formula, space group, case, functional, remark, result
Hf2TiTe6, -, 2D form, BLYP, -, work function 4.6 eV
La2PdSi3, P6/mmm, -, r2SCAN, -, density of states within about 0.4 eV of the Fermi level 0.400 states/eV per atom
Ti6Al2N, Fm-3m, "vanadium-on-titanium substitution, 1 out of 24", PBEsol, -, density of states within about 0.4 eV of the Fermi level 1.036 states/eV per atom
Ti3FeIr2, P4/mmm, "(101) surface, 8.4 Å film", PET-OMat-S (machine-learned potential), -, surface energy 2.4 J/m²
Pd3AuBi6Sb2(0001) surface, R-3, 7.9 Å slab, r²SCAN+SOC, doubtful: it includes the strain energy of another functional's geometry, surface energy 0.4 J/m²
indium(III) bromide, C2/m, "2D form, 1-layer", PBEsol+D3(BJ), -, electron affinity 4.3 eV
Al2Ti2GeO9, C2/m, -, HSE06, -, lattice constant a 14.90 Å; lattice constant b 5.649 Å; lattice constant c 7.267 Å
CaCdI4, C2/m, "neutral interstitial oxygen atom, 36-site supercell, all Δμ = 0 relative to the elemental phases", MACE-MPA-0+D3(BJ) (machine-learned potential), -, defect formation energy -0.9 eV